Calculated properties

According to SCAN+rVV10, KCdSbBr₆ (P312) (remark: doubtful) has a m_h* (harmonic average over directions) of 4.561 m₀. According to r2SCAN+D3(BJ), Rb2CaZnF6 (Fm-3m) (remark: doubtful) has a m_h* (harmonic average over directions) of 2.120 m₀. At the rMS-RPBEl level, RbCsHgTe (F-43m) (remark: doubtful) shows a m_h* (harmonic average over directions) of 1.321 m₀. At the DFT-r2SCAN level, Ca₃SnSe₄ (Pm3̄m) shows a m_h* (harmonic average over directions) of 0.033 m₀. At the DFT-HSE06 level, AgCd₂AlS₄ (I4̄2m) (remark: doubtful) shows a m_h* (harmonic average over directions) of 1.264 m₀. According to DFT-r2SCAN, BePb₃S₄ (I4̄2m) has a m_h* (harmonic average over directions) of 0.480 m₀. At the DFT-PBEsol level, KH₃N₃C₃O₃Cl (R3m) (remark: doubtful: it relaxed to a cell whose proportions differ from the given one's by over 8%) shows a m_h* (harmonic average over directions) of 5.774 m₀, an elastic modulus C11 of 15.17 GPa, an elastic modulus C12 of 11.88 GPa, an elastic modulus C13 of 3.20 GPa and an elastic modulus C33 of 3.45 GPa. At the rVV10 level, AsSe₂S₃F (P1) shows a m_h* (harmonic average over directions) of 0.670 m₀, a Voigt–Reuss–Hill shear modulus of 7.88 GPa, a polycrystalline Young's modulus (Hill) of 20.49 GPa, a highest zone-center phonon frequency of the computed cell of 441.0 cm^-1 and a Poisson's ratio from the Hill-averaged bulk and shear moduli of 0.301. At the DFT-PBEsol level, MnAlSi (I4mm) (remark: doubtful) shows a m_h* (harmonic average over directions) of 1.069 m₀. According to rev-vdW-DF2, ZnSiN₂ (R3m) has a m_h* (harmonic average over directions) of 0.556 m₀, a Voigt–Reuss–Hill shear modulus of 91.55 GPa, a polycrystalline Young's modulus (Hill) of 233.8 GPa, an elastic modulus C11 of 322.7 GPa and an elastic modulus C12 of 112.7 GPa. According to r2SCAN+D3(BJ), MgIn2S4 (I-4) (remark: doubtful) has a m_h* (harmonic average over directions) of 0.604 m₀. According to BEEF-vdW, KAlSe2 (R-3m) has a m_h* (harmonic average over directions) of 0.580 m₀, a Voigt–Reuss–Hill shear modulus of 25.10 GPa, a polycrystalline Young's modulus (Hill) of 62.95 GPa, an elastic modulus C11 of 79.46 GPa and an elastic modulus C12 of 32.60 GPa. According to DFT-r2SCAN, ScPO₄ (Cmmm) has a m_h* (harmonic average over directions) of 1.919 m₀. According to LDA+U, KNa₄CuO₂Se (P4/mmm) has a m_h* (harmonic average over directions) of 0.813 m₀. At the DFT (LDA) level, B₁₂AsP (R3m) (remark: doubtful) shows a m_h* (harmonic average over directions) of 0.763 m₀. According to mBEEF, Na₂RaSnSe₄ (I4̄2m) has a m_h* (harmonic average over directions) of 1.242 m₀. According to r2SCAN-L, Sc₂ZnO₄ (R3m) has a m_h* (harmonic average over directions) of 1.112 m₀. At the DFT-r2SCAN level, HgSn₂ZnS₄ (C2/m) shows a m_h* (harmonic average over directions) of 0.339 m₀. According to M11-L, BeZn₂S₂Se (P3m1) has a m_h* (harmonic average over directions) of 0.453 m₀. According to r2SCAN+SOC, Fr2BaPbF6 (R3) (remark: doubtful) has a m_h* (harmonic average over directions) of 1.195 m₀. According to DFT-r2SCAN, MgHfO₃ (Cmcm) has a m_h* (harmonic average over directions) of 0.880 m₀. According to BEEF-vdW, ScAuO₂ (R3̄m) has a m_h* (harmonic average over directions) of 0.477 m₀, a Voigt–Reuss–Hill shear modulus of 42.68 GPa, a polycrystalline Young's modulus (Hill) of 115.3 GPa, an elastic modulus C11 of 191.5 GPa and an elastic modulus C12 of 63.89 GPa. At the rVV10 level, YTeBr (Pmmn) shows a m_h* (harmonic average over directions) of 0.473 m₀, a Voigt–Reuss–Hill shear modulus of 9.57 GPa, a polycrystalline Young's modulus (Hill) of 25.52 GPa and a Poisson's ratio from the Hill-averaged bulk and shear moduli of 0.333. According to DFT-r2SCAN, Rb₂AuBr (R3̄m) has a m_h* (harmonic average over directions) of 3.308 m₀.